Calculated properties

| crystal | symmetry | case | method | remark | result |
|---|---|---|---|---|---|
| BaPbTi2O6 | P4/mmm | on the lattice of SrPbTi2O6 | RPBE | doubtful | hole mass (harmonic mean over directions) 1.540 m_e |
| TiTaRu2 | Fm-3m | - | GGA-PBE | - | lattice constant a 6.256 Å; density 11.69 g/cm³; mean distance to the nearest neighbour 2.709 Å; shortest distance from Ti to its first shell of neighbours 2.709 Å; longest distance from Ti to its first shell of neighbours 2.709 Å |